Calculated properties

PBEsol predicts that Cd2ZnN2 (I4/mmm) (+1.5% uniaxial strain along [110]) has a mean transverse strain of -0.548 %.

PBE predicts that ZrSn3S8 (R-3m) (-1% uniaxial strain along [0001]) has a mean transverse strain of 0.193 %.